Simulation summary

Task: estimate the r²SCAN+rVV10//rev-vdW-DF2 result for SiC(CH$_3$)(NCH$_3$)$_2$* → Me-amd* + Si* on the Ni(111) surface (Me-amd: N,N'-dimethylacetamidinate) (remark: not checked against measurements).
Answer: ΔE$_{rxn}$ (species adsorbed separately) -1.74 eV

Task: estimate the r²SCAN+rVV10 result for Mg_5 cluster on β-Si$_3$N$_4$(10$\bar{1}$0) with 4.5 NH$_2$ and 4.5 NH groups per nm² (lowest total energy among the structures sampled, no cluster-surface reaction) (remark: this method missed its lab check; may include a change of the surface itself).
Answer: reaction energy for cluster(N) → cluster(N−1) + isolated adatom, all adsorbed 0.58 eV

Q: What does detailed balance with unit sticking on optB88-vdW//rev-vdW-DF2 give for adsorbed AlH$_2$Cl on Al-terminated Ni$_2$Al$_3$(10$\bar{1}$1) (remark: the same calculation in rev-vdW-DF2 missed its lab check on binding energies)?
A: The log10(k$_d$/s⁻¹) for desorption at 200 °C is -7.5, the log10(k$_d$/s⁻¹) for desorption at 300 °C is -3.3 and the log10(k$_d$/s⁻¹) for desorption at 400 °C is -0.4.

Task: estimate the optB88-vdW//rev-vdW-DF2 result for the reaction Ru(Me-amd)2(CO)* → Ru(Me-amd)(CO)* + Me-amd* on Al/Ru-terminated RuAl(110) (Me-amd: N,N'-dimethylacetamidinate) (remark: this method puts whole depositions too far uphill).
Answer: ΔE$_{rxn}$ (species adsorbed separately) -0.07 eV

Task: estimate the LDA on r²SCAN+rVV10 geometries result for an unsupported 6-cation-layer ZrO$_2$ (101) slab cleaved from the tetragonal P42/nmc phase (indexed on a 3.6 × 3.6 × 5.2 Å cell, with 2 H2O taken up on each face, doped with 1 Ge for Zr per 45 Å² cell, dopants in the middle layers) (remark: not checked against measurements; sensitive to the arrangement of H).
Answer: magnitude of the doping-induced change in the vacuum-level step 0.01 eV

Q: What does LAK ΔSCF on r²SCAN geometries give for an O atom (neighbours Zn at 1.92 Å (which has 4 O), Zn at 2.02 Å (5 O), In at 2.15 Å (5 O), In at 2.23 Å (6 O)) in amorphous indium zinc oxide with an atomic In:Zn ratio of 2:1 (defect-free quenched configuration #7) (remark: not checked against measurements; a learned potential made the glass)?
A: The O 1s core-level binding energy shift relative to the O average in the defect-free film is 0.35 eV.

Task: estimate the r2SCAN result for cubic BN (F-43m) with Be on 3.12% of the B sites (2.7×10²¹ cm⁻³) (periodic array of neutral dopants, at the undoped r2SCAN lattice, no spin-orbit coupling) (remark: the same calculation in HSE06 missed its lab check).
Answer: optical effective mass of holes m*$_{opt}$ 0.763 mₑ and bare plasma energy 2.19 eV

Task: estimate the harmonic transition-state theory on r²SCAN+rVV10//rev-vdW-DF2 result for the reaction CH3C(CH2)NH2* → CH2C(CH2)NH2* + H* on Al-terminated NiAl(100) (remark: the same calculation in rev-vdW-DF2 missed its lab check on barriers; a much lower path may exist).
Answer: base-10 logarithm of the forward reaction rate constant in s⁻¹ at 200 °C -0.4, base-10 logarithm of the forward reaction rate constant in s⁻¹ at 300 °C 2.0, base-10 logarithm of the forward reaction rate constant in s⁻¹ at 400 °C 3.7, log₁₀(k_−1/s⁻¹), reverse step, per site with θ = 1 for each reacting adsorbate, T = 300 °C 2.0 and log10 of the probability of reaction per surface impingement from the gas at 300 °C 0.0

Task: estimate the r²SCAN+rVV10 result for a single Ag adatom on bare MgO(100) (remark: this method missed its lab check on barriers).
Answer: hopping diffusion barrier E$_{hop}$ along the lowest-barrier direction 0.157 eV

Q: What does r²SCAN+rVV10 with HSE06 band edges give for $\mathrm{Sr_{Ge}}$ in alpha-GeSe (space group Pnma) (under the most favourable growth conditions for the dopant, Δμ_Sr = -4.48 eV and Δμ_Ge = 0 eV relative to the elemental phases) (remark: not checked against measurements)?
A: The formation energy in the 0 charge state with the Fermi level at the valence band maximum is 0.68 eV and the energy of defect formation with the Fermi level at the gap centre is 0.68 eV.

Q: What does PBE0-D3(BJ)/SMD//B3LYP-D4 give for Si-F hydrolysis of Si(SiH$_3$)$_3$-F by H2O (halogen-etched Si cluster model, aqueous) (associative pathway in pure water, 6 extra explicit H2O) (remark: this method missed its lab check; in ωB97M-V/SMD it lies below a neighboring minimum, so is no barrier from that side)?
A: The Gibbs free energy of the first transition state (Si-O bond formation and H transfer) relative to the separated reactants at 25 °C is 51.1 kJ mol⁻¹.

Q: What does r²SCAN ΔSCF give for an O atom (of a hydroxyl; neighbours Ga at 1.89 Å (which has 4 O), Ga at 1.91 Å (5 O); H at 0.972 Å; 0.97 Å from the defect) at interstitial H (charge -1; as a hydroxyl; nearest metals Ga at 2.5 Å, Ga at 2.6 Å, Ga at 2.8 Å, Ga at 3.0 Å and Ga at 3.2 Å) in amorphous indium gallium oxide with an atomic In:Ga ratio of 1:5 (remark: a learned potential made the glass; metals trap two of the electrons, and in HSE06 such forms are almost never as stable as charge +1; includes a lasting rearrangement of the glass; without the cell's charged background, about 0.2 eV higher per unit of positive charge)?
A: The O 1s core-level binding energy shift relative to the O average in the defect-free film is 1.94 eV.

Task: estimate the RPBE//r²SCAN+rVV10 result for the etch step (*Ge)(*GeH)2GeH + CF2(g) → (*Ge)(*GeH)GeH-CF2-*GeH (CF2 inserting into the Ge-Ge chain bond) on H-terminated Ge(110) (one H per surface Ge atom) (1.36 nm² supercell) (remark: not checked against measurements).
Answer: adsorption energy ΔE$_{ads}$ of the unreacted species (more negative = more strongly bound) 0.07 eV and ΔE$_{rxn}$ from isolated reactants to product -0.50 eV

Task: estimate the r2SCAN result for the recoil ejection of AlCl from the surface of initially bare α-Al2O3(0001), then modified (O replaced by 2 Cl: 2.9 per nm²) (kick along the outward normal to the group fragment of 1 Al and 1 Cl as a whole, which has 2 Al-O and 2 Al-Cl bonds to the surface and whose Al lies 1.64 Å below the highest atom, 1.37 nm² cell at 0 K).
Answer: mean Al-O bond length between it and the substrate before the kick 1.81 angstrom, mean Al-Cl bond length between it and the substrate before the kick 2.44 angstrom, intra-group Al-Cl bond length in the unkicked structure 2.13 angstrom, total Bader charge of the group before recoil 1.65 e, net Bader charge of the kicked aluminum atom prior to recoil 2.44 e and average Bader charge on the bonded Cl neighbours prior to recoil -0.81 e

Q: What does HSE06 give for an O vacancy with added 2 H near the interface of orthorhombic Hf0.5Zr0.5O2(100) on amorphous SiO2 (5.9 Å into the orthorhombic Hf0.5Zr0.5O2 from interface 1) (remark: one site in one model; a broken-symmetry spin state)?
A: The spin-only total magnetic moment of the supercell, charge state -2 is 0.00 μB and the peak single-atom spin from Hirshfeld population analysis, on Zr, in the -2 charge state is -0.42 μB.

Task: estimate the HSE06-D3(BJ)//r²SCAN+rVV10 with a CCSD(T) cluster correction result for the etch step (*O)2SiF2 + HF(g) + NH3(g) → (*O)SiF3 + *OH + NH3(g) (HF breaking the Si-O back bond, with NH3 as the proton's relay; once the site has reacted with 1 HF) on (10$\bar{1}$0) α-quartz SiO$_2$ bearing 7.6 vicinal OH groups per nm² (1.31 nm² supercell) (remark: not checked against measurements; a proton is already shared or passed in the adsorbed state).
Answer: ΔE$_{ads}$ of the co-adsorbed reactant pair (negative if favorable) -1.47 eV